First-principles data

surface-bound Al(CH3)F2 on aluminum-terminated NiAl(100) was studied in RPBE//rev-vdW-DF2 (remark: the same calculation in rev-vdW-DF2 missed its lab check on binding energies), where its ΔG_ads (harmonic approximation, 200 °C, 10 Pa) equals -0.53 eV, its ΔG_ads (harmonic approximation, 300 °C, 10 Pa) equals -0.27 eV and its ΔG_ads (harmonic approximation, 400 °C, 10 Pa) equals -0.01 eV. Within rev-vdW-DF2, CH3CH(CH3)NCHCH3 adsorbed on Al/Cu-terminated η2-CuAl(001) (axes b < c < a) (remark: this method missed its lab check on binding energies) is found to have a ΔG_ads (harmonic approximation, 200 °C, 10 Pa) of -0.28 eV, a ΔG_ads (harmonic approximation, 300 °C, 10 Pa) of 0.01 eV and a ΔG_ads (harmonic approximation, 400 °C, 10 Pa) of 0.31 eV. CH3N(CH3)CH2C(CH3)O on the θ-CuAl2(101) surface terminated by Al and Cu was studied in optB88-vdW//rev-vdW-DF2 (remark: the same calculation in rev-vdW-DF2 missed its lab check on binding energies), where its ΔG_ads (harmonic approximation, 200 °C, 10 Pa) equals -0.54 eV, its ΔG_ads (harmonic approximation, 300 °C, 10 Pa) equals -0.21 eV and its ΔG_ads (harmonic approximation, 400 °C, 10 Pa) equals 0.11 eV.